Relaxed structures from a DFT study of cleavage through a sheet of Zn on Mo sites in the (100) plane of Mo (Im-3m); 2.52 Zn per nm² or 1 per 4 primitive cells of the plane, neutral cell, cut between atomic planes 1.58 Å apart

They can include metastable forms, forms that only their symmetry keeps from distorting, and reference structures, such as a clean host or a free molecule. Many lattices were held, and may come from another functional. Learned potentials proposed many of the starting structures, and made any amorphous part.

A slab (39 Mo and 1 Zn atoms), relaxed in r2SCAN with the first 8 atoms held:
40
Lattice="6.3028 0 0 0 6.3028 0 0 0 26.7" pbc="T T F"
Mo 1.576 1.576 12.553
Mo 4.727 1.576 12.553
Mo 1.576 4.727 12.553
Mo 4.727 4.727 12.553
Mo 0 0 14.128
Mo 3.152 0 14.128
Mo 0 3.151 14.128
Mo 3.152 3.151 14.128
Mo 1.403 1.403 6.364
Mo 4.899 1.744 6.365
Mo 4.553 4.553 6.367
Mo 1.744 4.899 6.365
Mo 3.16 0.008 7.798
Mo 3.138 3.138 7.795
Mo 0.008 3.16 7.798
Mo 6.294 6.294 7.8
Mo 1.572 1.572 9.406
Mo 4.729 1.577 9.407
Mo 1.577 4.729 9.407
Mo 4.724 4.724 9.407
Mo 3.15 3.149 10.957
Mo 6.302 3.149 10.963
Mo 3.149 6.302 10.963
Mo 6.299 6.299 10.97
Mo 1.58 1.579 15.726
Mo 4.726 1.576 15.724
Mo 1.576 4.726 15.724
Mo 4.727 4.727 15.725
Mo 0 0 17.24
Mo 3.153 0.002 17.248
Mo 0.002 3.153 17.248
Mo 3.153 3.153 17.305
Mo 1.562 1.561 18.902
Mo 4.744 1.563 18.898
Mo 1.563 4.744 18.898
Mo 4.741 4.741 18.9
Mo 3.157 0.008 20.24
Mo 0.008 3.157 20.24
Mo 6.297 6.297 20.223
Zn 3.152 3.152 20.423

A periodic cell of the crystal with a sheet of the guest (Mo39Zn), relaxed in r2SCAN with its height free:
{"group": "P4/mmm", "cell": {"a": 6.303, "c": 15.731}, "sites": [["Mo", "1b", 0, 0, 0.5], ["Mo", "2e", 0, 0.5, 0.5], ["Mo", "2g", 0, 0, 0.1004], ["Mo", "2g", 0, 0, 0.2997], ["Mo", "2h", 0.5, 0.5, 0.101], ["Mo", "2h", 0.5, 0.5, 0.3037], ["Mo", "4i", 0, 0.5, 0.0999], ["Mo", "4i", 0, 0.5, 0.2998], ["Mo", "4j", 0.2499, 0.2499, 0], ["Mo", "8r", 0.2471, 0.2471, 0.3994], ["Mo", "8r", 0.2502, 0.2502, 0.2001], ["Zn", "1d", 0.5, 0.5, 0.5]]}
